First-principles data

## amorphous SiO₂ (4.1 F nm⁻²), ligand transfer F* + BCl3 → Cl* + BFCl2, which hands Cl to a top Si atom (originally bonded to 3 O and 1 F), 1.45 nm² supercell
RPBE//r2SCAN+rVV10 results
remark: not checked against measurements; one patch of a glass that a learned potential made
ΔE_ads before reaction (negative if bound): 0.35 eV
energy of the separated products relative to the separated reactants: -0.02 eV
E(adsorbed products) − E(separated reactants): 0.11 eV
E_des of the gaseous product: -0.13 eV

## Si0.5Ge0.5(100), with OH on each dimer's Si and H on its Ge, on alternate sides of the row, etch step (*Ge)(*GeH)(*Si)Si(OH) + HF(g) → (*GeH)(*Si)SiF(OH) + *GeH (HF breaking the Si-Ge back bond), at the Si that starts bonded to O at 1.66, Si at 2.36, Ge at 2.39 and Ge at 2.47 Å, whose 2.39 Å bond breaks, 1.22 nm² cell
rev-vdW-DF2//r2SCAN+rVV10 results
remark: not checked against measurements; one random arrangement of the alloy
ΔE_ads prior to reaction (< 0 when bound): -0.67 eV
energy change on forming the product from the separated reactants: -0.62 eV

## Si(100)-(2×1), with one H on each dimer atom, reaction Si-H* + Si2Cl6 → Si-Si(SiCl3)Cl2* + HCl (ligand exchange on a hydrogen-ended surface; SiCl3 = trichlorosilyl), 1.18 nm² cell
r2SCAN+rVV10 results
remark: not checked against measurements
adsorption energy of the reactant before it reacts (negative values mean binding): -0.46 eV
reaction energy with both reactants and products at infinite separation: 0.39 eV
energy of reaction from isolated reactants to isolated products, at the best site identified: 0.30 eV
reaction energy excluding product desorption (separated reactants to adsorbed products): 0.38 eV
product desorption energy: 0.00 eV

## Ge(001)-(2×1) with all other surface sites capped by Cl, reaction Si3H8(g) → Si2H5* + SiH3* (dissociative adsorption) at the two atoms of one dimer (bare Ge and bare Ge), 2.56 nm² supercell
RPBE//r2SCAN+rVV10 results
remark: not checked against measurements
adsorption energy of the reactant before it reacts (negative values mean binding): 0.25 eV
ΔE_rxn from the separated reactants to the product, at the most favourable site found: -0.80 eV

## hydroxylated monoclinic HfO2(-111), with 2.3 terminal OH and 2.3 bridging OH per nm², reaction O-H* + HfI4 → O-HfI3* + HI (first ligand exchange), 1.31 nm² cell
RPBE//r2SCAN+rVV10 results
remark: not checked against measurements; other bonds change too
adsorption energy of the reactant before it reacts (negative values mean binding): -0.14 eV

## clean Rh(111), etch step SF6(g) → 3 F (each on 1 Rh) + SF3 (near the surface, with no covalent bond to it), where the SF3 is held as a cation (SF6 breaking its S-F bond), 0.99 nm² supercell
r2SCAN+rVV10 results
remark: not checked against measurements; r2SCAN+rVV10's magnetism here may be an artefact
ΔE_ads before reaction (negative if bound): -0.33 eV
energy of the product relative to the separated reactants: -1.74 eV

## adsorbate-free anatase TiO₂(001), etch step CF4(g) → CF3 (on 1 O and 1 Ti) + F (on 1 Ti) (CF4 breaking its C-F bond), 1.28 nm² supercell
HSE06-D3(BJ)//r2SCAN+rVV10 results
remark: not checked against measurements
ΔE_ads before reaction (negative if bound): -0.18 eV
energy of the product relative to the separated reactants: -2.61 eV

## clean Pt(111), reaction Hf(NMe2)4 → Hf(NMe2)3* + NMe2* (dissociative adsorption), 1.07 nm² supercell
RPBE//r2SCAN+rVV10 results
remark: not checked against measurements; its electronic state is in doubt
adsorption energy of the reactant before it reacts (negative values mean binding): -0.20 eV
E(product) − E(separated reactants): 0.83 eV
ΔE_rxn from the separated reactants to the product, at the most favourable site found: 0.21 eV

## H-covered InP(001)-2×2, reaction AsH3(g) + H* → AsH2* + H2(g) (exchange with a surface group; the molecule's H atom bonds to the surface group's H atom, and the rest of the molecule stays on the surface) at a surface P atom, one H on each dimer, 1.39 nm² cell
HSE06-D3(BJ)//r2SCAN+rVV10 results
remark: not checked against measurements
adsorption energy of the reactant before it reacts (negative values mean binding): -0.49 eV
reaction energy with both reactants and products at infinite separation: 0.33 eV
reaction energy excluding product desorption (separated reactants to adsorbed products): 0.22 eV
product desorption energy: 0.11 eV

## clean Si(001)-(2×1) surface with a nearby Sb atom in the nearest equivalent top site without a bond to the reaction site, reaction BH3(g) → BH2* + H* (dissociative adsorption) at the two atoms of one dimer (bare Si and bare Si), 2.36 nm² supercell
r2SCAN+rVV10 results
remark: not checked against measurements
adsorption energy of the reactant before it reacts (negative values mean binding): -2.23 eV
E(product) − E(separated reactants): -2.20 eV

## hydroxylated α-Al2O3(0001), with 15.3 bridging OH per nm², reaction O-AlMe(OiPr)* + H2O → O-Al(OH)(OiPr)* + CH4 (co-reactant's ligand exchange; following O-H* + AlMe2(OiPr) → O-AlMe(OiPr)* + CH4; the grafted Al is bonded to one O and one OH of the surface), 1.37 nm² cell
rev-vdW-DF2//r2SCAN+rVV10 results
remark: not checked against measurements
adsorption energy of the reactant before it reacts (negative values mean binding): -0.77 eV
reaction energy with both reactants and products at infinite separation: -1.48 eV
reaction energy excluding product desorption (separated reactants to adsorbed products): -1.69 eV
product desorption energy: 0.21 eV

## hydroxylated bixbyite In₂O₃(111) (3.4 bridging OH nm⁻²), reaction OH* + EtSH → SEt* + H2O (surface group's replacement), 1.78 nm² supercell
HSE06-D3(BJ)//r2SCAN+rVV10 results
remark: not checked against measurements
adsorption energy of the reactant before it reacts (negative values mean binding): -0.92 eV
reaction energy with both reactants and products at infinite separation: -0.91 eV
reaction energy excluding product desorption (separated reactants to adsorbed products): -1.66 eV
product desorption energy: 0.75 eV

## 4H-SiC(0001), with one H on each top Si atom, reaction Si-H* + Si2Cl6 → Si-Si(SiCl3)Cl2* + HCl (ligand exchange on a hydrogen-ended surface; SiCl3 = trichlorosilyl), cell area 0.98 nm²
HSE06-D3(BJ)//r2SCAN+rVV10 with a ωB97M-V cluster correction results
remark: not checked against measurements; on the hexagonally stacked one of this polytype's two terraces
ΔE_ads of the pre-reaction complex (negative when bound): -0.58 eV
E_rxn (non-interacting reactants to non-interacting products): 0.91 eV
energy change on going from infinitely separated reactants to surface-bound products, before any desorb: 0.69 eV
gaseous product desorption energy: 0.22 eV

## bare beta-Ga₂O₃(010), ligand transfer O* + MoF6 → O-MoF5* + F*, which hands F to a top Ga atom (originally bonded to 3 O), 1.37 nm² supercell
rev-vdW-DF2//r2SCAN+rVV10 results
remark: not checked against measurements; a surface atom is also pulled from its site; the surface is metastable, as it has a lower form
ΔE_ads before reaction (negative if bound): -2.33 eV

## clean Ge(001) 2×1, reaction GeH4(g) → GeH3* + H* (dissociative adsorption; GeH3 goes to the Ge atom and H to the Ga atom) at the two atoms of one dimer (bare Ge and bare Ga), 2.56 nm² supercell
r2SCAN+rVV10 results
remark: not checked against measurements
adsorption energy of the reactant before it reacts (negative values mean binding): -0.37 eV
E(product) − E(separated reactants): -1.12 eV

## clean Si(001)-2×1, with one Ga atom in the nearest like top site that isn't bonded to the site, reaction SiH3CH3(g) → SiH2CH3* + H* (dissociative adsorption) at the two atoms of one dimer (bare Si and bare Si), 2.36 nm² cell
HSE06-D3(BJ)//r2SCAN+rVV10 results
remark: not checked against measurements
adsorption energy of the reactant before it reacts (negative values mean binding): -0.62 eV
E(product) − E(separated reactants): -2.49 eV

## bare monoclinic ZrO2(-111), reaction Hf(NEtMe)4 → Hf(NEtMe)3* + NEtMe* (dissociative adsorption), 1.33 nm² cell
r2SCAN+rVV10 results
remark: not checked against measurements; a more strongly bound state lies off this path
adsorption energy of the reactant before it reacts (negative values mean binding): -3.46 eV

## five-coordinate site of α-AlF₃(01-12), ligand transfer F* + BBr3 → Br* + BFBr2, which hands Br to a top Al atom (originally bonded to 5 F), 1.92 nm² supercell
HSE06-D3(BJ)//r2SCAN+rVV10 results
remark: not checked against measurements
ΔE_ads before reaction (negative if bound): -1.10 eV
E(adsorbed products) − E(separated reactants): -1.32 eV

## β-Si3N4(0001) with 6.0 NH2 and 6.0 NH per nm², etch step (*N)2SiF2 + COF2(g) → (*N)SiF3 + *N(COF) (COF2 breaking the Si-N back bond; once the site has reacted with 1 HF; the site also has a dative bond to *NH2), 1.50 nm² cell
r2SCAN+rVV10 results
remark: not checked against measurements
ΔE_ads prior to reaction (< 0 when bound): -0.48 eV
energy change on forming the product from the separated reactants: -0.19 eV

## bare Cu(100), reaction SiMe3(NMe2) → SiMe3* + NMe2* (dissociative adsorption), 1.01 nm² cell
r2SCAN+rVV10 results
remark: not checked against measurements
adsorption energy of the reactant before it reacts (negative values mean binding): -1.08 eV
E(product) − E(separated reactants): -0.82 eV

## α-MoO₃ (010), clean surface, ligand transfer O* + NbCl5 → O-NbCl4* + Cl*, which hands Cl to a top Mo atom (originally bonded to 6 O), 1.29 nm² supercell
r2SCAN+rVV10 results
remark: not checked against measurements; the slab may be too thin
ΔE_ads before reaction (negative if bound): -0.82 eV
energy of the product relative to the separated reactants: 0.44 eV

## bare wurtzite ZnO(10-10), ligand transfer O* + NbF5 → O-NbF4* + F*, which hands F to a top Zn atom (originally bonded to 3 O), 1.34 nm² cell
RPBE//r2SCAN+rVV10 results
remark: not checked against measurements
ΔE_ads before reaction (negative if bound): -1.08 eV
energy of the product relative to the separated reactants: -0.95 eV

## clean Re(0001), etch step HCl(g) → Cl (on 3 Re) + H (on 3 Re) (HCl breaking its H-Cl bond), 1.05 nm² supercell
rev-vdW-DF2//r2SCAN+rVV10 results
remark: not checked against measurements
ΔE_ads before reaction (negative if bound): -0.30 eV
energy of the product relative to the separated reactants: -2.26 eV